[DFT (PBEsol)] WRu₂Zr₃Si₃ in Amm2, no. 38 (remark: doubtful: it includes the strain energy of another functional's geometry): energy of mixing ΔE_mix (reference states: ZrRuSi and ZrWSi, both in space group P6̄2m) = -35.88 meV per atom
[DFT-LDA] CdHgSTe in R3m, (11-20) surface, 6.6 Å film (remark: doubtful: it includes the strain energy of another functional's geometry): surface energy = 0.4 J m-2
[PET-OMat-S (machine-learned potential)] CeAgZnAs2 in P3m1, neutral Ce vacancy, 30-atom cell, from the pure elements: formation enthalpy = 2.8 eV
[DFT (PBE)] ZrHfO₄ in I4₁/a, no. 88, (110) surface, 3.6 Å film: EA = 2.3 eV
[r2SCAN meta-GGA] Pb2ZrTiO6 in I4/m: ΔHf = -2.6 eV atom⁻¹
[DFT (PBE)] Ti3MoCo8 in P-4m2: density of states within about 0.4 eV of the Fermi energy = 1.516 states/eV per atom, near-EF spin polarization = -9.27 %, maximum local spin moment = 0.392 Bohr magnetons
[DFT (PBEsol)] Mn2As in P4/nmm: unit-cell edge length a = 3.547 Å, cell parameter along the c axis = 6.246 Å; vs expt.: a = 3.76, c = 6.27 Å (Cu2Sb type)
[r2SCAN meta-GGA] β-MoSi2 in P6222, (11-20) surface, 8.4 Å film: average nearest-neighbor distance = 2.516 Å, height difference between the highest and lowest nuclei in the film = 6.859 Å, separation of the closest pair of atoms = 2.475 Å